Computed values

We ran r²SCAN on bixbyite Ga2O3 and found that its gap slope with pressure is 40.3 meV/GPa, its calculated gap slope with log volume is -8.58 eV, its calculated least direct gap slope with log volume is -8.77 eV and its hydrostatic bulk modulus is 213 GPa. Experiment gives Ga2O3 (β, C2/m) a bulk modulus of 185 GPa (Voigt average from measured single-crystal stiffnesses).

When EuZnAsF (P4/nmm) is calculated with r²SCAN, the gap slope with pressure is -1.1 meV/GPa, the calculated gap slope with log volume is 0.07 eV, the calculated least direct gap slope with log volume is -0.07 eV, the log moment slope with log volume is 0.04 and the hydrostatic bulk modulus is 60.8 GPa.

When triclinic C32H36N8O2Tl2 (P-1, triclinic) is calculated with r2SCAN+rVV10, the gap slope with pressure is -146 meV/GPa, the calculated gap slope with log volume is 1.87 eV, the calculated least direct gap slope with log volume is 1.87 eV and the hydrostatic bulk modulus is 12.8 GPa.

When trigonal Li3CeBi2 intermetallic (P-3m1, trigonal) is calculated with r²SCAN, the gap slope with pressure is -46.3 meV/GPa, the calculated gap slope with log volume is 1.80 eV, the calculated least direct gap slope with log volume is 3.35 eV, the log moment slope with log volume is 0.19 and the hydrostatic bulk modulus is 38.9 GPa.